When H3CO–Si–CH2–Si(O)(O)–Br dimers at +1% strain is calculated with GGA-PBE, the strain and crowding energy is 1.42 eV per dimer and the ionisation energy is 4.64 eV. When the silicon dimer functionalized with NC– (left) and –NH$_2$ (right) at a strain of −2% is calculated with GGA-PBE, the strain and crowding energy is -0.05 eV per dimer and the ionisation energy is 5.76 eV. When the H$_3$C-Si-Si(O)-CH$_3$ dimer configuration at ε = −0.5% is calculated with GGA-PBE, the strain and crowding energy is 1.20 eV per dimer and the ionisation energy is 3.90 eV. When the +2% strained surface with F–Si–CH$_2$–Si(NH)(O)–H dimers is calculated with GGA-PBE, the strain and crowding energy is 0.81 eV per dimer and the ionisation energy is 4.32 eV. When the F–Si–O–Si(NH)–F dimer structure under −1% strain is calculated with GGA-PBE, the strain and crowding energy is 0.70 eV per dimer and the ionisation energy is 6.02 eV. When the CH$_2$-bridged silicon dimer terminated by H$_2$N (left) and CH$_3$ (right) at a strain of +2% is calculated with GGA-PBE, the strain and crowding energy is 0.76 eV per dimer. When the −1% strained HO-Si-CH$_2$-Si-H dimer structure is calculated with GGA-PBE, the strain and crowding energy is 0.13 eV per dimer and the ionisation energy is 4.79 eV. We ran GGA-PBE on the F–Si–Si–Br surface dimer under +1.5% strain and found that its strain and crowding energy is 0.16 eV per dimer and its ionisation energy is 5.73 eV.